aqueous [WO(OH)4(H2O)]⁻, octahedral, doublet by B3LYP-D4/C-PCM with 12 explicit outer waters -> mean bond length from W to oxo 1.747 Å, mean bond length from W to hydroxide 2.007 Å, mean bond length from W to water 2.532 Å, mean number of hydrogen bonds donated to the outer waters 6, mean number of hydrogen bonds accepted from the outer waters 8.5
[WO(OH)2(H2O)3]²⁺ complex in water, octahedral, singlet by B3LYP-D4/C-PCM with 12 explicit outer waters -> mean bond length from W to oxo 1.717 Å, mean bond length from W to hydroxide 1.842 Å, mean bond length from W to water 2.144 Å, mean number of hydrogen bonds donated to the outer waters 7.7, mean number of hydrogen bonds accepted from the outer waters 0.3